First-principles data

r2SCAN+rVV10 run on bare Cu(111), reaction CoCp2 → C10H9Co* + H* (by C-H scission; CoCp2 = bis(cyclopentadienyl)cobalt) at a full inhibitor layer of aniline (bound by aniline → C6H6N* + ½ H2; 5.4 per nm²), less one molecule per cell,, 1.48 nm² cell (remark: an unconfirmed saddle) finished: TS bond length of the reacting C–H pair = 1.77 angstrom, TS bond length of the reacting H–Cu pair = 1.64 angstrom, TS bond length of the reacting C–Cu pair = 1.96 angstrom
r2SCAN+rVV10 run on clean W(110), reaction Mo(cht)(CO)3 → C10H7MoO3* + H* (by C-H scission; Mo(cht)(CO)3 = tricarbonyl(cycloheptatriene)molybdenum) at a full inhibitor layer of aniline (bound by aniline → C6H6N* + ½ H2; 2.0 per nm²), 1.48 nm² cell finished: TS bond length of the reacting C–H pair = 1.49 angstrom, TS bond length of the reacting H–W pair = 1.84 angstrom, TS bond length of the reacting C–W pair = 2.50 angstrom
r2SCAN+rVV10 run on clean Ru(0001), reaction HfCp2Cl2 → C10H9Cl2Hf* + H* (by C-H scission; HfCp2Cl2 = dichlorobis(cyclopentadienyl)hafnium) at a full inhibitor layer of acetylacetone (enol) (bound by Hacac → C5H7O2* + ½ H2; 2.5 per nm²), less one molecule per cell,, 1.57 nm² cell finished: TS bond length of the reacting C–H pair = 1.54 angstrom, TS bond length of the reacting H–Ru pair = 1.66 angstrom, TS bond length of the reacting C–Ru pair = 2.12 angstrom